Calculated properties

Calculations on the recoil ejection of O from the surface of initially bare TiN(100), with N replaced by O at 1.4 per nm² (O sitting 0.14 Å below the top atom, 5-fold coordinated to substrate Ti, one run after a 8.929 eV kick straight out along the normal, lateral cell area 0.71 nm², 0 K) with r²SCAN molecular dynamics yield an upward displacement of the O atom at 55.32 fs of 3.55 Å and an upward displacement of the O atom at 71.9 fs of 4.08 Å.